DFT results

Calculations on the etch step (*O)3Si(CF3) + HCl(g) → (*O)2SiCl(CF3) + *OH (HCl breaking the Si-O back bond) on OH-terminated SiO2(101) (α-cristobalite, single silanols, 4.9 OH nm⁻²) (computational cell spanning 1.63 nm² in the surface plane) with transition-state theory on rev-vdW-DF2//r²SCAN+rVV10 (remark: r2SCAN+rVV10 missed its lab check on barriers) yield a decadic logarithm of the barrier-crossing frequency per vacant site in s⁻¹ from the gas at 1 Torr and 25 °C of -19.7, a decadic logarithm of the barrier-crossing frequency per vacant site in s⁻¹ from the gas at 1 Torr and 250 °C of -10.4, a decadic logarithm of the barrier-crossing frequency per vacant site in s⁻¹ from the gas at 1 Torr and 600 °C of -5.3, a log₁₀ of the surface reaction rate constant k (s⁻¹) from the adsorbed state at 25 °C of -15.7, a log₁₀ of the surface reaction rate constant k (s⁻¹) from the adsorbed state at 250 °C of -4.0 and a log₁₀ of the surface reaction rate constant k (s⁻¹) from the adsorbed state at 600 °C of 2.2.

Calculations on the etch step (*Ge)(*Si)(*SiCl)SiCl + HCl(g) → (*Ge)(*Si)SiCl2 + *SiHCl (HCl breaking the Si-Si dimer bond; Ge in place of one of the site's Si neighbours) on Si(100)-(2×1) surface with every surface dimer terminated by one Cl per atom (simulation cell with a 1.18 nm² cross-section parallel to the surface) with transition-state theory on rev-vdW-DF2//r²SCAN+rVV10 (remark: r2SCAN+rVV10 missed its lab check on barriers; a lower path may exist) yield a common logarithm of the reaction frequency per free site in s⁻¹ at 25 °C, gas supplied at 1 Torr of -21.7, a common logarithm of the reaction frequency per free site in s⁻¹ at 250 °C, gas supplied at 1 Torr of -11.3, a common logarithm of the reaction frequency per free site in s⁻¹ at 600 °C, gas supplied at 1 Torr of -5.6 and a log10 k (k in s⁻¹) at 25 °C, starting from the adsorbed state of -15.3.